Computed values

Ta4CrW3N8 [P3m1] by PBEsol => enthalpy of formation -0.86 eV/atom
ordered HfS0.5Se1.5 [C2/m], 2D sheet, 3-layer-thick film by PBE+D3(BJ) => VBM depth below vacuum 5.56 eV
Hf4CN3 [Cmmm], neutral N vacancy (V_N) (site 2 of 2), supercell size: 32 atoms by PBE => electronic DOS in a window of about ±0.4 eV centered on the Fermi energy 0.281 states/eV per atom
ZrTiO4 [I-4m2], neutral Zr vacancy, under -1% of biaxial strain in the (001) plane, 30-atom cell, from the pure elements by PBE (remark: doubtful: it includes the strain energy of another functional's geometry) => E_form 16.04 eV